DFT results

1. LiMgRh8Zn2Ga4 (I4/mmm): PET-OMAD-S (machine-learned potential) bulk elastic modulus 174 GPa
2. rhombohedral FrLuS₂ (#166): HSE06 bulk elastic modulus 45 GPa